First-principles data

According to r2SCAN+rVV10, AgInSe2 (Pna21) has a magnetization M of 0.00 Bohr magnetons per atom.
According to DFT (r2SCAN), Hf4CoBi2 (I4/mcm) has a magnetization M of 0.00 Bohr magnetons per atom.